First-principles data

At the r2SCAN with HSE06 band edges level, a missing As atom (VAs) in BeSiAsP (space group Cc, monoclinic) (in the growth that favours it most) shows a ΔH_f (E_F = E_VBM + E_g/2) of 2.75 eV.